bare Ru(0001) slab, surface Ru atom (bonded to 9 Ru, and to N of the adsorbate; level with the adsorbate-free surface's top heavy atom) beside intact adsorbed imidazole, coverage 0.99 per nm²
functional: r²SCAN on r²SCAN+rVV10 geometries
Q_Bader of Ru (ground state): 0.13 e
final-state partial charge on Ru from Bader analysis, including the charge of the core hole: -0.16 e